First-principles data

## amorphous gallium zinc oxide with an atomic Ga:Zn ratio of 2:1, O atom (bonded to 3 Ga at 1.86 to 1.93 Å), defect-free, quenched sample 6
r²SCAN with semicore states results
remark: such values missed their lab check; a learned potential made the glass
¹⁷O NMR quadrupolar coupling parameter C_Q: 5.25 MHz

## initially bare Mo(110), then modified (added H: 10.7 per nm²), recoil ejection of MoH from the surface, kick along the outward normal to the group MoH as a whole with ligands that it shared with its neighbours, which has 10 Mo-Mo, 2 Mo-H and 2 H-Mo bonds to the surface and whose Mo lies 1.06 Å below the highest atom, 0.84 nm² cell at 0 K
DFT-r2SCAN results
remark: this method missed its lab check on differences between elements' cohesive energies
unrelaxed removal energy of neutral MoH (all atoms fixed): 8.62 eV

## MoH₃Cl + H₂ → MoH₄ + HCl protolysis transition state in the gas phase, triplet path
ωB97X-D3(BJ) results
magnitude of the imaginary vibrational frequency: 203 cm-1
net Hirshfeld charge on the first reactant moiety: 0.00 e
net unpaired spin population on the atoms from the first reactant: 1.98

## CoCl₂(101̄4) with one added CoCl₂ unit, reaction Co(OCH3)* + Cl* → CoCl(OCH3)(g) at the added Co atom (originally bonded to 4 Cl), 1.49 nm² cell
HSE06-D3(BJ)//r²SCAN+rVV10 results
remark: not checked against measurements
energy required for desorption of the etch product: 1.76 eV

## gaseous Hf(MeCp)(NMe2), name: (dimethylamido)(methylcyclopentadienyl)hafnium
binary-encounter-Bethe (BEB) theory on G0W0 levels//ωB97X-D3(BJ) results
remark: not checked against measurements; a ground state's spin is unsure; spin-contaminated
peak value of the total electron ionisation cross-section Q_ion: 30.7 Å²
electron impact energy at maximum σ_ion: 66 eV

## cubic AlRu (Pm3̄m), I bound to the Ru vacancy, I next to 7 Ru and 7 Al, one Al atom moved from its own site to a site of Ru
DFT-r2SCAN results
minimum I-Ru distance: 2.50 Å
minimum I-Al distance: 2.86 Å
I offset from the closest perfect-lattice Al position (a vacancy): 0.10 Å

## amorphous indium zinc oxide with an atomic In:Zn ratio of 1:1, O atom (bonded to 1 In and 2 Zn; 1.98 Å from the defect) at interstitial H (charge -1; as a hydroxyl; nearest metals Zn at 2.5 Å, In at 2.6 Å, In at 2.8 Å, Zn at 2.8 Å and In at 3.5 Å)
LAK on r²SCAN geometries results
remark: such values missed their lab check; a learned potential made the glass; it may ionize in a larger cell; metals trap two of the electrons, and in HSE06 such forms are almost never as stable as charge +1; includes a lasting rearrangement of the glass
¹⁷O NMR quadrupolar coupling parameter C_Q: 3.11 MHz

## Zr_Si in tetragonal MoSi₂(110) (Mo/Si termination, site depth 2.3 Å), Zr relaxes off the site
r²SCAN+rVV10 on rescaled rev-vdW-DF2 geometries results
remark: the same calculation in rev-vdW-DF2 missed its lab check on pure metals; a host atom moved far off its site
reaction energy ΔE for host + Zr(s) → Zr-substituted host + Si(s): 1.63 eV
segregation energy relative to the equivalent site 4.5 Å below the surface (negative if this site is favored): -0.36 eV

## diffusion of the pair of substitutional Cl and a vacancy on Sc sites along the Σ5 (210)[001] symmetric tilt grain boundary in L12 Al3Sc
RPBE results
remark: not checked against measurements; a path might leave an antisite behind; may depend on the cell's width; a lower path may exist
energy barrier to migration along [12̄0]: 2.22 eV
lowest-direction migration energy relative to bulk: -0.60 eV
migration barrier in the easiest direction minus the bulk's, plus the segregation energy: -2.13 eV

## amorphous multicomponent oxide with In, Ga and Zn cations in a mole ratio of 2:1:2, In atom (bonded to 5 O at 2.11 to 2.20 Å), defect-free, quenched sample 5
r²SCAN with semicore states results
remark: such values missed their lab check, which had only other elements; a learned potential made the glass; the sign means little, as η is near 1
QCC C_Q for In-115: 223 MHz

## amorphous In-Ga-Zn oxide (In:Ga:Zn = 3:2:1), O atom (neighbours Ga at 1.83 Å (which has 3 O), Ga at 1.88 Å (4 O), Zn at 2.01 Å (4 O); 1.74 Å from the defect) at an O vacancy (charge 0; the missing O was bonded to 1 In, 1 Ga and 1 Zn; nearest metals Zn at 2.1 Å, In at 2.3 Å, Ga at 2.5 Å, Ga at 2.6 Å and Zn at 3.2 Å), 1 eV broadening, energy scale calibrated to ZnO's measured peak
r²SCAN with a full core hole results
remark: not checked against measurements; a learned potential made the glass
cross section at the 1st of 4 maxima in the O K-edge NEXAFS spectrum: 0.82 Mb
absolute height of the 2nd of 4 peaks in the oxygen K-edge absorption spectrum: 1.02 Mb
O K-edge absorption cross section at the 3rd of 4 peaks: 0.59 Mb
σ_abs at the 4th of 4 O K-edge maxima: 0.51 Mb

## (0001) face of beta-Si₃N₄ carrying 6.0 NH₂ and 6.0 NH groups per square nanometer, etch step (*N)2(*NH)Si(OCH3) + H2O(g) → (*N)2(*NH)Si(OH) + CH3OH(g) (H2O replacing OCH3), 1.50 nm² cell
RPBE//r²SCAN+rVV10 results
remark: r2SCAN+rVV10 missed its lab check on barriers; a lower path may exist
activation energy from the adsorbed state: 2.55 eV
transition state energy ETS referenced to the free reactants: 2.43 eV
activation energy of the reverse reaction starting from the adsorbed products: 3.04 eV

## cubic W (Im3̄m), Ar bound to a monovacancy, Ar next to 14 W
PBEsol on rescaled r²SCAN geometries results
remark: not checked against measurements; the small cell strains the interstitial, raising its energy
interstitial Ar–vacancy binding energy without zero-point correction (positive = attractive): 8.94 eV
vacancy trap binding energy for the argon interstitial (attraction positive, r2SCAN ZPVE included): 8.99 eV

## gaseous Rh(hfac)(cod), name: (1,5-cyclooctadiene)(hexafluoroacetylacetonato)rhodium
G0W0@ωB97X-D3(BJ)//ωB97X-D3(BJ) results
remark: not checked against measurements
electron binding energy of occupied level 25, numbered downward from the highest with degenerate levels taken together: 16.0 eV
electron binding energy of occupied level 26, numbered downward from the highest with degenerate levels taken together: 16.1 eV
electron binding energy of occupied level 27, numbered downward from the highest with degenerate levels taken together: 16.8 eV
electron binding energy of occupied level 28, numbered downward from the highest with degenerate levels taken together: 16.9 eV
electron binding energy of occupied level 29, numbered downward from the highest with degenerate levels taken together: 17.0 eV
electron binding energy of occupied level 30, numbered downward from the highest with degenerate levels taken together: 17.6 eV

## bare Ni(111), etch step CF4(g) → CF3 (on 1 Ni) + F (on 3 Ni) (CF4 breaking its C-F bond), 0.83 nm² cell
RPBE//r²SCAN+rVV10 results
remark: not checked against measurements
activation energy from the adsorbed state: 1.85 eV
apparent activation barrier relative to the separated reactants: 2.02 eV
reverse activation energy: 1.40 eV
Ea,overall (largest rise from any state to a later one): 2.02 eV

## decomposition of CH₃CHCH₂* to CH₃CHCH* and H* on the Sc/Si-terminated (010) surface of ScSi indexed with c < a < b
harmonic transition-state theory on RPBE//rev-vdW-DF2 results
log10 of the forward rate constant in s⁻¹ at 200 °C: 7.1
log10 of the forward rate constant in s⁻¹ at 300 °C: 8.2
log10 of the forward rate constant in s⁻¹ at 400 °C: 9.1
log10 kb (s⁻¹ per site, unit coverages) at 300 °C: 5.2
log10 of the probability of reaction per surface impingement from the gas at 300 °C: -8.7